Calculations on the reaction AlBr2* + F* → Al vacancy + AlFBr2(g) at a top Al atom (originally bonded to 3 F and 3 O) on fluorinated α-Al2O3(0001), with 10.2 F per nm² (in a rebuilt form of the surface, 1.37 nm² cell) with HSE06-D3(BJ)//r²SCAN+rVV10 (remark: not checked against measurements; the starting site has a lower form; the surface has many rebuilt forms, and lower ones may exist) yield an energy change on desorption of the etch product of 4.61 eV.
Calculations on the reaction Al(HCOO)2* + F* → Al vacancy + AlF(HCOO)2(g) at a top Al atom (originally bonded to 5 F) on amorphous AlF3 model (A = 1.39 nm² per surface cell) with ωB97M-V//r²SCAN+rVV10 (remark: not checked against measurements; a state may be metastable; one site of one small amorphous model) yield an energy change on desorption of the etch product of 4.11 eV.